Simulation summary

When the reaction butanal → butanal* (bound by its C and its O) on amorphous HfO2 surface bearing 6.7 OH groups per nm² (supercell area of 1.19 nm²) is calculated with HSE06-D3(BJ)//r2SCAN+rVV10 (remark: r2SCAN+rVV10 missed its lab check on barriers; one patch of a glass that a learned potential made), the activation barrier relative to the adsorbed state is 0.43 eV and the transition-state energy relative to the separated reactants is -0.80 eV.
When an O atom (neighbours Zn at 1.90 Å (which has 4 O), Zn at 1.92 Å (4 O), Zn at 1.95 Å (3 O), Zn at 2.07 Å (4 O); 3.65 Å from the defect) at an O vacancy holding one H (charge 0; as H on metal; the missing O was bonded to 1 Ga and 3 Zn; nearest metals Ga at 1.8 Å, Zn at 2.1 Å, Zn at 2.2 Å, Zn at 3.0 Å and Ga at 3.3 Å) in a-Ga-Zn-O (cation ratio Ga:Zn = 1:2) is calculated with LAK on r2SCAN geometries (remark: not checked against measurements; a learned potential made the glass; this form is never the stable one in HSE06), the ¹⁷O a_iso is -40.9 MHz, the smallest-magnitude ¹⁷O A-tensor principal component is -32.3 MHz, the intermediate-magnitude principal value of the ¹⁷O hyperfine tensor is -32.6 MHz and the ¹⁷O HFC tensor principal value of greatest magnitude is -57.7 MHz.
We ran PBE0-D3(BJ)//ωB97X-D3(BJ) on the gas-phase dissociative electron attachment e⁻ + InCl2(OtBu) → InCl2⁻ + OtBu (remark: not checked against measurements) and found that its thermochemical reaction threshold ΔE(0 K) is -0.37 eV.
When A15 AsV3 (crystal structure from r2SCAN) is calculated with PBEsol + Boltzmann transport with a constant mean free path (remark: not checked against measurements), the transverse orbital magnetoresistance ratio averaged over three axes for field times mean free path of 100 T nm is 3.0 %, the transverse orbital magnetoresistance ratio averaged over three axes for field times mean free path of 1000 T nm is 76 %, the relative resistivity change from orbital motion in a longitudinal magnetic field, averaged over three axes at Bℓ = 100 T nm is 0.95 % and the relative resistivity change from orbital motion in a longitudinal magnetic field, averaged over three axes at Bℓ = 1000 T nm is 11 %.
We ran RPBE//r2SCAN+rVV10 on the reaction Mo* + Hacac(g) → Mo(acac)(g) + 0.5 H2(g) at the added Mo atom (originally bonded to 4 Mo) on Mo(110) with one atom added on the surface (cell area 1.75 nm²) (remark: not checked against measurements; another spin state is close in energy) and found that its overall reaction energy per removed atom is 3.62 eV.
We ran r2SCAN on a Zn atom (bonded to 5 O; 2.44 Å from the defect) at interstitial H (charge -1; as a hydroxyl; nearest metals Ga at 2.3 Å, Ga at 2.4 Å, Zn at 2.4 Å, In at 2.6 Å and Zn at 2.7 Å) in InGaZnO4 in the amorphous phase (remark: not checked against measurements; a learned potential made the glass; it may ionize in a larger cell; metals trap two of the electrons, and in HSE06 such forms are almost never as stable as charge +1; includes a lasting rearrangement of the glass; without the cell's charged background, about 0.2 eV higher per unit of positive charge; with the core hole its sign may differ) and found that its ΔEB(Zn 1s, initial state) with respect to the pristine-film Zn average is -0.11 eV and its Zn 1s binding energy shift in the initial-state approximation, relative to the same atom without the defect is 0.13 eV.
We ran RPBE on rescaled r2SCAN geometries on H trapped at a vacancy in W (space group Im-3m) (remark: not checked against measurements; it has a very soft mode at the vacancy, so its vibrations are rough) and found that its log10 of the vacancy concentration per host atom required to trap 50% of the H at 100 °C is -18.4, its log10 of the vacancy concentration per host atom required to trap 50% of the H at 400 °C is -10.6 and its log10 of the vacancy concentration per host atom required to trap 50% of the H at 800 °C is -7.1.
When a surface Co atom (bonded to 7 Si, and to S of the adsorbate; 0.2 Å below the adsorbate-free surface's top heavy atom) beside intact adsorbed SOCl2 on CoSi2(111) without adsorbates, its outer trilayer consisting of one Co plane between two Si planes (surface coverage 0.91 nm⁻²) is calculated with r2SCAN ΔSCF on r2SCAN+rVV10 geometries (remark: its lab check passed, but had no case like this; its calibration, in a metal, may not carry over; at best metastable, as a reacted form is lower), the Co 2p3/2 core-level binding energy relative to EF (calibrated against one experimental peak) is 778.66 eV.
We ran ωB97X-D3(BJ) on gaseous IrCp (name: (cyclopentadienyl)iridium) and found that its zero-point energy is 2.255 eV.
We ran DD-r2SCAN on the point defect N_i in beta-Ga2O3 (space group #12) (spin magnetic moments of 0 and 1 μB in charge states +3 and +2, respectively, metastable in charge state +3) (remark: the same atoms are lower as another defect) and found that its (+3/+2) defect level above the top of the valence band is 1.73 eV and its (+3/+2) defect level below the bottom of the conduction band is 3.81 eV.
We ran r2SCAN+rVV10 on a gain peak (mostly the C-H stretch of CH bonded to two C) in the infrared difference spectrum (after less before, reacting groups only, field normal to the surface, 20 cm-1 line width) of the step O-H* + SiPh(OMe)3 → O-SiPh(OMe)2* + MeOH on low-cristobalite SiO2(101) (single-silanol coverage: 4.9 nm⁻²) (simulation cell of 1.6 nm²) (remark: not checked against measurements; the product may have lower forms) and found that its IR intensity gain per cell, expressed as a single line of equal peak height is 18 km/mol.
When the O-O pair (interstitial O) in hexagonal Ru (space group #194) (periodic simulation cell of 96 sites) is calculated with r2SCAN (remark: not checked against measurements; the interaction reaches far, so further shells and periodic images may matter), the maximum binding energy among the configurations examined (attraction positive) is 0.449 eV.
When an O atom (neighbours Ga at 1.88 Å (which has 4 O), Zn at 1.92 Å (4 O), Zn at 1.95 Å (4 O)) in amorphous InGaZnO_x (In/Ga/Zn molar ratio 1/2/1) (undefected host, quenched structure no. 4, broadening width 1 eV, energies corrected to reproduce the experimental peak in ZnO) is calculated with r2SCAN with half a core hole (remark: such values missed their lab check; a learned potential made the glass), the onset energy of the oxygen K-edge NEXAFS spectrum at the 0.25 Mb level is 532.17 eV, the O K-edge XAS centroid (528–548 eV) is 539.09 eV, the energy of the 1st of 2 peaks in the oxygen K-edge X-ray absorption spectrum is 534.6 eV and the O K-edge NEXAFS peak energy (2nd peak out of 2) is 539.6 eV.
When an S vacancy with added 2 F near the interface of amorphous SiO2 on monolayer MoS2 (1.5 Å into the monolayer MoS2 from interface 1) is calculated with HISS (remark: one site in one model; a nearby site is lower; a lower state of another sort isn't counted; the defect moves or rebonds away from this site; includes a wider rearrangement of the stack; the same calculation in HSE06 missed its lab check), the Et − EV (0/-1, ML MoS2) is 0.69 eV.
We ran r2SCAN on a Ga atom (with a share of the trapped electrons; neighbours O at 1.87, 1.94, 1.97 and 2.32 Å; nearest metal In at 2.78 Å; 1.45 Å from the defect) at an O vacancy (charge 0; the missing O was bonded to 2 In and 1 Ga; nearest metals Ga at 1.4 Å, In at 1.8 Å, In at 2.3 Å, Zn at 2.7 Å and Zn at 3.4 Å) in amorphous InGaZnO_x (In/Ga/Zn molar ratio 4/2/3) (remark: a learned potential made the glass) and found that its defect-induced increase in the s-electron population of the atom's sphere is 0.07.
When Al in place of one Sc atom 2.6 Å below the Al/Sc-terminated Al3Sc(111) surface is calculated with rev-vdW-DF2, the z(Al) − z(top atoms of clean surface) is -2.41 Å, the Al off-centering distance is 0.18 Å, the distance from the Al atom to its nearest Al neighbor is 2.85 Å, the partial charge on Al from Bader analysis is 0.08 e and the largest atomic displacement in the host lattice is 0.06 Å.